First-principles data

Formula & Space group & System & Theory & Remark & Result \\
\hline
Y₈C₃NSe₄ & R3̄m & P_Se defect (site 1 of 2), substitution level 1/8 & HSE06 & - & DOS within ~0.4 eV of EF 0.093 states/eV per atom \\
ScMnS₂ & P4/mmm & - & MS-PBEl & - & DOS within ~0.4 eV of EF 0.374 states/eV per atom; spin polarisation near the Fermi level -53.64 %; maximum atom-resolved spin moment 4.274 μ_B; energy of mixing ΔE_mix (reference states: ScS and MnS, both in space group Fm3̄m) -16.30 meV atom⁻¹ \\
BaO₂F & R3m & neutral V_O defect (5-fold site), 32-atom simulation cell & r²SCAN & - & DOS within ~0.4 eV of EF 0.895 states/eV per atom \\
Ru₅PtAg₄Cu₄ & P1̄ & - & PBEsol & - & DOS within ~0.4 eV of EF 0.874 states/eV per atom; energy of mixing ΔE_mix (reference states: Pt₃Ag₂Cu₂ and Ru₃Ag₂Cu₂, both in space group C2/m) 10.55 meV atom⁻¹ \\
Sn6GaGe8C3 & P1 & middle pair & PBEsol & - & DOS within ~0.4 eV of EF 0.121 states/eV per atom \\
Ba₂Ag₃ZnAl₄ & P4̄m2 & - & r2SCAN+SOC & - & DOS within ~0.4 eV of EF 0.583 states/eV per atom \\
hexagonal VB₂ & - & - & PBEsol & - & DOS within ~0.4 eV of EF 0.387 states/eV per atom \\
AlB2-type HfB2 & P6/mmm & Fe substituting for Hf, 1 in 8 & r²SCAN & doubtful & DOS within ~0.4 eV of EF 0.142 states/eV per atom; net magnetic moment of the simulation cell (spin only) 3.606 μ_B; maximum atom-resolved spin moment 3.108 μ_B \\
Ti₃ZnN & P6₃/mmc & neutral V_Ti defect, 30-atom simulation cell & r²SCAN & - & DOS within ~0.4 eV of EF 0.578 states/eV per atom \\
Sc3SiTe2 & C2/m & I substituting for Te (site 2 of 3), 1 in 12 & HSE06 & - & DOS within ~0.4 eV of EF 0.347 states/eV per atom \\
Au₃Ag₂In & Pmmn & - & WC & - & DOS within ~0.4 eV of EF 0.274 states/eV per atom \\
PtSbTe & P2₁3 & - & r2SCAN+SOC & - & DOS within ~0.4 eV of EF 0.463 states/eV per atom \\
Ba₂Cu₄GeSb₃ & C222 & Bi_Sb defect (4-fold site), substitution level 1/9 & r2SCAN+SOC & - & DOS within ~0.4 eV of EF 0.342 states/eV per atom \\
CaYPt₂ & Fm3̄m & Al_Pt defect, substitution level 1/16 & HSE06 & - & DOS within ~0.4 eV of EF 0.414 states/eV per atom \\
Si₅C & P2/m & As_Si defect (site 3 of 5), substitution level 1/20 & PBEsol & - & DOS within ~0.4 eV of EF 0.144 states/eV per atom \\
YbPdPb & P6̄2m & Au_Pd defect (next to 3 Pb and 6 Yb), Au doping level: 16.7% & HSE12s & doubtful & DOS within ~0.4 eV of EF 0.388 states/eV per atom \\
In₃BiTe₄ & I4/mmm & neutral Bi_Te defect (next to 1 Bi and 5 In), 32-atom simulation cell & r2SCAN+SOC & - & DOS within ~0.4 eV of EF 0.430 states/eV per atom \\
Ni₃In & P6₃/mmc & Mo_Ni defect, substitution level 1/18 & HSE06 & - & DOS within ~0.4 eV of EF 0.287 states/eV per atom; spin polarisation near the Fermi level -3.22 %; net magnetic moment of the simulation cell (spin only) 13.57 μ_B; maximum atom-resolved spin moment 1.095 μ_B \\
ZrAuCu₄ & F4̄3m & - & r2SCAN-L & - & DOS within ~0.4 eV of EF 0.443 states/eV per atom \\
Ba2ZrCrO6 & I4/mmm & neutral Ba vacancy, 30-atom cell & PBEsol & - & DOS within ~0.4 eV of EF 0.332 states/eV per atom; spin polarisation near the Fermi level 97.25 %; net magnetic moment of the simulation cell (spin only) 4 μ_B; maximum atom-resolved spin moment 1.403 μ_B \\
Sn₃Ge₃Si & Cm & neutral V_Sn defect (site 5 of 6), 42-atom simulation cell & optB88-vdW & - & DOS within ~0.4 eV of EF 0.202 states/eV per atom \\
Zr₂TiC₃ & I4/mmm & neutral V_Zr defect, 30-atom simulation cell & PBEsol & - & DOS within ~0.4 eV of EF 0.280 states/eV per atom \\
WP2 & C2/m & Ir substituting for W, 1 in 12 & HISS & - & DOS within ~0.4 eV of EF 0.162 states/eV per atom \\
ZrWMoN₂ & Cc & neutral Bᵢ defect, 30-atom simulation cell & HISS & - & DOS within ~0.4 eV of EF 0.247 states/eV per atom \\
L12 TiAl3 & Pm-3m & - & WC & - & DOS within ~0.4 eV of EF 0.575 states/eV per atom \\
La₈GeP₃Te₄ & R3̄m & - & r2SCAN-L & - & DOS within ~0.4 eV of EF 0.391 states/eV per atom \\
Hf₆InPb & P6̄m2 & - & SCAN & - & DOS within ~0.4 eV of EF 0.728 states/eV per atom \\
Nb₂W₂S₇Te & Cm & Bi_Nb defect (6-fold site), substitution level 1/8 & HSE06+D3(BJ) & doubtful: the cells may differ in a second way, such as a distortion that only some of them made, so their differences needn't come from the stated change & DOS within ~0.4 eV of EF 0.220 states/eV per atom \\
TaNb2Si4Ge2 & P1 & - & r2SCAN+SOC & - & DOS within ~0.4 eV of EF 0.295 states/eV per atom; energy of mixing ΔE_mix (reference states: TaNb₂Ge₆ and TaNb₂Si₆, both in space group C222) 20.37 meV atom⁻¹ \\
RuO₂ & Pa3̄ & As_Ru defect, substitution level 1/8 & HSE06 & - & DOS within ~0.4 eV of EF 0.340 states/eV per atom \\
VSnS₄ & P2/c & neutral S_Sn defect, 24-atom simulation cell & HSE06+D3(BJ) & - & DOS within ~0.4 eV of EF 0.021 states/eV per atom; spin polarisation near the Fermi level 71.80 %; net magnetic moment of the simulation cell (spin only) 4 μ_B; maximum atom-resolved spin moment 1.617 μ_B \\
TiMn₁₂ & C2/m & - & LDA & - & DOS within ~0.4 eV of EF 1.345 states/eV per atom \\